Calculated properties

With DFT-HSE06, we obtain for In incorporated on the Sn sublattice (InSn) in cubic Zr3Sn (Pm-3m, cubic) (1/8 substitution) a substitution energy of 0.52 eV.
With BEEF-vdW, we obtain for Pd incorporated on the Cu sublattice (PdCu) in orthorhombic CaCu2O3 (Pmmn, orthorhombic) (1/16 substitution) (remark: doubtful: it includes the strain energy of another functional's geometry) a substitution energy of 0.54 eV.
With r²SCAN+SOC, we obtain for Nb incorporated on the Ta sublattice (NbTa) (site 1 of 3) in hexagonal Ta2S3 (P6322, hexagonal) (1/24 substitution) (remark: doubtful: it includes the strain energy of another functional's geometry) a substitution energy of -0.27 eV.
With DFT-HSE06, we obtain for P incorporated on the Se sublattice (PSe) (site 1 of 2) in orthorhombic BaGa2Se4 (Cccm, orthorhombic) (1/16 substitution) (remark: doubtful: it includes the strain energy of another functional's geometry) a substitution energy of 2.45 eV.